{"formula": "the gas-phase dissociative ionization e⁻ + Mg(NMe2)2 → Mg(NMe2) + NMe2⁺ + 2 e⁻", "xc": "B2GP-PLYP-D3(BJ)//ωB97X-D3(BJ)", "remark": "not checked against measurements; a ground state's spin is unsure; the ion is taken intact, though it has a lower isomer", "reaction threshold energy from thermochemistry at 0 K [eV]": 11.65}
{"formula": "gas-phase dissociative ionization e⁻ + InMe2Et → InMeEt⁺ + CH3 + 2 e⁻", "xc": "B2GP-PLYP-D3(BJ)//ωB97X-D3(BJ)", "remark": "not checked against measurements", "reaction threshold energy from thermochemistry at 0 K [eV]": 8.31}
{"formula": "the gas-phase dissociative ionization e⁻ + PHEt → PEt + H⁺ + 2 e⁻", "xc": "PBE0-D3(BJ)//ωB97X-D3(BJ)", "remark": "not checked against measurements", "reaction threshold energy from thermochemistry at 0 K [eV]": 16.77}
{"formula": "gas-phase ion-pair formation e⁻ + InF3(NCMe) → InF3⁻ + MeCN⁺ + e⁻", "case": "NCMe: acetonitrile", "xc": "ωB97M-V//ωB97X-D3(BJ)", "remark": "not checked against measurements", "reaction threshold energy from thermochemistry at 0 K [eV]": 10.52}
{"formula": "GeFCl₂⁺ + H + 2e⁻ channel in electron ionization of gaseous GeHFCl₂", "xc": "CCSD(T)//ωB97X-D3(BJ)", "remark": "not checked against measurements", "reaction threshold energy from thermochemistry at 0 K [eV]": 12.32}
{"formula": "gas-phase dissociative ionization e⁻ + SiF2(NHtBu) → SiF(NHtBu) + F⁺ + 2 e⁻", "xc": "r2SCAN-D4//ωB97X-D3(BJ)", "remark": "not checked against measurements", "reaction threshold energy from thermochemistry at 0 K [eV]": 22.31}
{"formula": "the gas-phase dissociative electron attachment e⁻ + GeH2(NHMe2) → GeH(NHMe2) + H⁻", "xc": "PBE0-D3(BJ)//ωB97X-D3(BJ)", "remark": "not checked against measurements", "reaction threshold energy from thermochemistry at 0 K [eV]": 2.33}
{"formula": "S⁻ + MoO⁺ ion-pair channel of gas-phase MoOS under electron impact", "xc": "B2GP-PLYP-D3(BJ)//ωB97X-D3(BJ)", "remark": "not checked against measurements; a ground state's spin is unsure", "reaction threshold energy from thermochemistry at 0 K [eV]": 10.39}
{"formula": "gas-phase dissociative ionization e⁻ + TaPhF4 → TaPhF3⁺ + F + 2 e⁻", "xc": "r2SCAN-D4//ωB97X-D3(BJ)", "remark": "not checked against measurements", "reaction threshold energy from thermochemistry at 0 K [eV]": 12.63}
{"formula": "LaHCl⁺ + Cl + 2e⁻ channel in electron ionization of gaseous LaHCl₂", "xc": "CCSD(T)//ωB97X-D3(BJ)", "remark": "not checked against measurements", "reaction threshold energy from thermochemistry at 0 K [eV]": 11.06}
{"formula": "dissociative attachment of a free electron to an isolated BiS molecule to form Bi⁻ and S", "xc": "PBE0-D3(BJ)//ωB97X-D3(BJ)", "remark": "not checked against measurements", "reaction threshold energy from thermochemistry at 0 K [eV]": 2.25}
{"formula": "gas-phase dissociative electron attachment e⁻ + SnMe3I → SnMe3 + I⁻", "xc": "ωB97M-V//ωB97X-D3(BJ)", "remark": "not checked against measurements", "reaction threshold energy from thermochemistry at 0 K [eV]": 0.07}
{"formula": "polar dissociation of an isolated TaCl₄(NH₂) molecule to TaCl₄⁺ and NH₂⁻ by electron impact", "xc": "B2GP-PLYP-D3(BJ)//ωB97X-D3(BJ)", "remark": "not checked against measurements", "reaction threshold energy from thermochemistry at 0 K [eV]": 10.11}
{"formula": "gas-phase dissociative electron attachment e⁻ + C5F10O → i-C3F7 + CF3CO⁻", "case": "parent molecule: perfluoro(3-methyl-2-butanone)", "xc": "B2GP-PLYP-D3(BJ)//ωB97X-D3(BJ)", "remark": "not checked against measurements", "reaction threshold energy from thermochemistry at 0 K [eV]": 1.72}
{"formula": "dissociative electron ionisation of an isolated SiF₃(OSiH₃) molecule into SiF₃⁺, neutral SiH₃O and 2 outgoing electrons", "xc": "r2SCAN-D4//ωB97X-D3(BJ)", "remark": "not checked against measurements", "reaction threshold energy from thermochemistry at 0 K [eV]": 15.10}
{"formula": "ion-pair production in the gas phase (e + FeF(CO)₄ → CO⁺ + FeF(CO)₃⁻ + e)", "xc": "PBE0-D3(BJ)//ωB97X-D3(BJ)", "remark": "not checked against measurements; the double hybrid and the other functionals disagree", "reaction threshold energy from thermochemistry at 0 K [eV]": 12.31}
{"formula": "dissociative electron ionisation of an isolated HfCl₂(NH₃) molecule into HfCl₂⁺, neutral NH₃ and 2 outgoing electrons", "xc": "CCSD(T)//ωB97X-D3(BJ)", "remark": "not checked against measurements", "reaction threshold energy from thermochemistry at 0 K [eV]": 8.38}
{"formula": "Ag(N₂)⁺ + Cl + 2e⁻ channel in electron ionization of gaseous AgCl(N₂)", "xc": "CCSD(T)//ωB97X-D3(BJ)", "remark": "not checked against measurements", "reaction threshold energy from thermochemistry at 0 K [eV]": 10.60}
{"formula": "gas-phase dissociative electron attachment e⁻ + V(NEtMe)2 → V(NEtMe)⁻ + NEtMe", "xc": "PBE0-D3(BJ)//ωB97X-D3(BJ)", "remark": "not checked against measurements", "reaction threshold energy from thermochemistry at 0 K [eV]": 2.65}
{"formula": "ionizing collision of an electron with a free TiCl₂I molecule producing TiClI + Cl⁺ + 2e", "xc": "r2SCAN-D4//ωB97X-D3(BJ)", "remark": "not checked against measurements", "reaction threshold energy from thermochemistry at 0 K [eV]": 17.67}
{"formula": "gas-phase dissociative ionization e⁻ + B(vinyl)3 → B(vinyl)2⁺ + C2H3 + 2 e⁻", "xc": "ωB97M-V//ωB97X-D3(BJ)", "remark": "not checked against measurements", "reaction threshold energy from thermochemistry at 0 K [eV]": 10.77}
{"formula": "the gas-phase dissociative ionization e⁻ + SiFClI2 → SiFI2 + Cl⁺ + 2 e⁻", "xc": "PBE0-D3(BJ)//ωB97X-D3(BJ)", "remark": "not checked against measurements", "reaction threshold energy from thermochemistry at 0 K [eV]": 17.40}
{"formula": "dissociative electron ionisation of an isolated Al(CF₃)₂ molecule into Al(CF₃)⁺, neutral CF₃ and 2 outgoing electrons", "xc": "PBE0-D3(BJ)//ωB97X-D3(BJ)", "remark": "not checked against measurements", "reaction threshold energy from thermochemistry at 0 K [eV]": 10.12}
{"formula": "dissociative electron attachment to gas-phase IrCl₃(OH) yielding Cl⁻ and IrCl₂(OH)", "xc": "ωB97M-V//ωB97X-D3(BJ)", "remark": "not checked against measurements; a ground state's spin is unsure", "reaction threshold energy from thermochemistry at 0 K [eV]": -1.34}
{"formula": "gas-phase dissociative electron attachment e⁻ + ZnEtI → ZnEt⁻ + I", "xc": "CCSD(T)//ωB97X-D3(BJ)", "remark": "not checked against measurements", "reaction threshold energy from thermochemistry at 0 K [eV]": 2.64}
{"formula": "gas-phase ion-pair formation e⁻ + GaMe(NMe3) → Ga(NMe3)⁺ + CH3⁻ + e⁻", "xc": "CCSD(T)//ωB97X-D3(BJ)", "remark": "not checked against measurements", "reaction threshold energy from thermochemistry at 0 K [eV]": 7.30}
{"formula": "gas-phase dissociative ionization e⁻ + SiMe2F2 → SiMe2F + F⁺ + 2 e⁻", "xc": "CCSD(T)//ωB97X-D3(BJ)", "remark": "not checked against measurements", "reaction threshold energy from thermochemistry at 0 K [eV]": 24.38}
{"formula": "the gas-phase dissociative electron attachment e⁻ + TiHCl3 → TiCl3 + H⁻", "xc": "CCSD(T)//ωB97X-D3(BJ)", "remark": "not checked against measurements; some of this molecule's thresholds have a large triples correction", "reaction threshold energy from thermochemistry at 0 K [eV]": 1.54}
{"formula": "the gas-phase ion-pair formation e⁻ + InMe2(NMe2) → InMe(NMe2)⁺ + CH3⁻ + e⁻", "xc": "B2GP-PLYP-D3(BJ)//ωB97X-D3(BJ)", "remark": "not checked against measurements", "reaction threshold energy from thermochemistry at 0 K [eV]": 8.77}
{"formula": "dissociative electron attachment to gas-phase SiH₂(CF₃) yielding H⁻ and SiH(CF₃)", "xc": "PBE0-D3(BJ)//ωB97X-D3(BJ)", "remark": "not checked against measurements", "reaction threshold energy from thermochemistry at 0 K [eV]": 2.34}
{"formula": "the gas-phase ion-pair formation e⁻ + GaMe2(CH2SiMe3) → GaMe2⁺ + CH2SiMe3⁻ + e⁻", "xc": "r2SCAN-D4//ωB97X-D3(BJ)", "remark": "not checked against measurements", "reaction threshold energy from thermochemistry at 0 K [eV]": 8.38}
{"formula": "dissociative attachment of a free electron to TaCl₂(OH) (gas phase, products TaCl(OH)⁻ and Cl)", "xc": "B2GP-PLYP-D3(BJ)//ωB97X-D3(BJ)", "remark": "not checked against measurements; a ground state's spin is unsure", "reaction threshold energy from thermochemistry at 0 K [eV]": 3.84}